Computed values

Task: estimate the SCAN result for tetragonal CoMn in #123 (remark: doubtful: it includes the strain energy of another functional's geometry).
Answer: mixing enthalpy (reference states: Mn and Co, both in space group Fm3̄m) 90.84 meV per atom